Simulation summary

Compound & Method & ΔE relative to Cmce [meV/atom] \\
\hline
dry ice (carbon dioxide) & RPA@r2SCAN & -9.78 \\